First-principles data

Crystal & Case & Method & Substitutional energy [eV] \\
\hline
CdI2-type HfS₂ & Hf-site Zr (Zr(Hf)), 1 in 9 & PET-MAD-S 1.6+D3(BJ) (machine-learned potential) & 0.0 \\